| Compound | Space group | Theory | Result |
|---|---|---|---|
| C<sub>7</sub>H<sub>3</sub>NO<sub>4</sub>Pb | #14 | r2SCAN+rVV10 | electron mass within layers 4.0 m_e; electron density of states mass 8.2 m_e; effective density of conduction states at 300 K 5.9e+20 per cm³; distance to the next conduction band 0.00 eV; hole mass 6.4 m_e; hole mass within layers 5.8 m_e |
| TaIr<sub>3</sub>In<sub>2</sub> | #123 | DFT (r2SCAN) | absorption of a small sphere in water (400 to 700 nm) 15 μm²/μm³; absorption of a small sphere in water (700 to 1350 nm) 5.3 μm²/μm³ |
| MgFeAlO<sub>4</sub> | #91 | r2SCAN+U | electron effective mass 10.00 m_e |
| Ba<sub>2</sub>Pd<sub>3</sub>Au | #166 | DFT (r2SCAN) | interband ε2 (0.5 eV) 15; interband ε2 (0.75 eV) 12; interband ε2 (1 eV) 24; interband ε2 (1.25 eV) 26; interband ε2 (1.5 eV) 18; interband ε2 (2 eV) 17 |
| Rb<sub>3</sub>Tl<sub>3</sub>SnO<sub>8</sub> | #166 | hybrid DFT (HSE06) | calculated least direct gap 2.38 eV; calculated band gap with spin-orbit coupling 2.26 eV; calculated least direct gap with spin-orbit coupling 2.38 eV |
| Ca<sub>3</sub>Ni<sub>6</sub>P<sub>5</sub> | #59 | DFT (r2SCAN) | electrons per atom (filled shells, Ni 3d) 8.9; band centre from the Fermi level (filled shells, Ni 3d) -2.27 eV; electrons per atom (filled shells, P 3p) 4.1; band centre from the Fermi level (filled shells, P 3p) -4.23 eV |
| CsV<sub>2</sub>WO<sub>8</sub> | #164 | r2SCAN+U | states at the Fermi level 0.11 per eV per atom |
| K2Sc2NpO6 | C2/m | r2SCAN shifted to the HSE06 gap | onset of direct absorption at 1 per μm 3.82 eV; calculated onset above band gap 0.30 eV; onset of direct absorption at 10 per μm 4.75 eV; direct absorption at 589 nm 0.00 per μm; efficiency of an ideal solar cell 0.5 μm thick by direct absorption 0.3 % |